Simulation summary

The hafnium–vacancy pair moving on the gallium sublattice in GaP (path: the lowest for long-range travel, charge -2) was studied in HSE06 (remark: not checked against measurements), where its E<sub>mig</sub> equals 2.16 eV.

Within harmonic transition-state theory on optB88-vdW//rev-vdW-DF2, the elementary step CH<sub>3</sub>NH* + * → CH<sub>3</sub>* + NH* on Pt(111) (remark: the same calculation in rev-vdW-DF2 missed its lab check on barriers) is found to have a log10 of the forward rate constant in s⁻¹ at 200 °C of -5.2, a log10 of the forward rate constant in s⁻¹ at 300 °C of -1.9, a log10 of the forward rate constant in s⁻¹ at 400 °C of 0.4 and a 300 °C reverse rate constant per site at unit coverages, log10(k/s⁻¹) of -5.3.

Within DD-r²SCAN, an Al<sub>Si</sub>-H<sub>i</sub> pair in α-quartz SiO<sub>2</sub> (No. 154) (ground-state structure at each charge state q) (remark: not checked against measurements) is found to have an Ω<sub>rel</sub> for q = +1 with E<sub>F</sub> at the valence-band maximum of 8.9 Å3 and a trace of the relaxation volume tensor for q = +1, E<sub>F</sub> at the CBM of 29.6 Å3.

Within CCSD(T)//ωB97X-D3(BJ), the gas-phase dissociative ionization e⁻ + SiPhCl2 → SiCl2⁺ + Ph + 2 e⁻ (remark: not checked against measurements) is found to have a thermodynamic threshold energy at 0 K of 12.11 eV.

Y on La's site next to interstitial O in hexagonal La2O3 (P-3m1) (charge -2, at a 4-fold site of O, C1 symmetry) was studied in RPBE at r²SCAN's lattice (remark: the structure may be metastable in r2SCAN), where its O-Y bond distance at the defect site equals 2.213 Å.

Within HISS, substitutional nitrogen (N_O) near the interface in an amorphous HfO<sub>2</sub>-on-In<sub>2</sub>O<sub>3</sub> stack, both layers amorphous (2.3 Å deep in a-In<sub>2</sub>O<sub>3</sub>, measured from interface 1) (remark: one site in one model; shallow levels aren't counted; includes a wider rearrangement of the stack; a more oxidized form may be more stable) is found to have an equilibrium charge state for E<sub>F</sub> = E<sub>VBM</sub> of a-In<sub>2</sub>O<sub>3</sub> of 5 e and a stable charge state at the CBM of amorphous In<sub>2</sub>O<sub>3</sub> of -1 e.

A Zr<sub>Y</sub>-H<sub>i</sub> pair in bixbyite Y<sub>2</sub>O<sub>3</sub> (charge -1, spin 1/2, on the Y site with 6 O at a mean 2.28 Å, about C1 symmetry, nucleus: Zr with 6 O at 2.15 to 2.26 Å, part of the defect and with the most spin) was studied in DD-PBE0 on HSE06 geometries, where its Voronoi atomic spin population ρ equals 0.430 electrons.

Within HSE06, N on As's site next to interstitial H in zinc-blende GaAs (F-43m) (charge 0, spin 1/2, about C3v symmetry, nucleus: N with 1 H at 1.04 Å and 3 Ga at 2.05 Å, part of the defect, 3.23 Å from the atom with the most spin) is found to have a ¹⁴N Fermi contact hyperfine constant of 48.8 MHz, a ¹⁴N anisotropic hyperfine constant b (A∥ = a + 2b) of 3.66 MHz, a C<sub>Q</sub>(¹⁴N) of -0.13 MHz, an electric field gradient asymmetry parameter of 0.00, a Voronoi atomic spin population ρ of 0.069 electrons and a local s-channel spin population (PAW-sphere projection) of 0.016 electrons.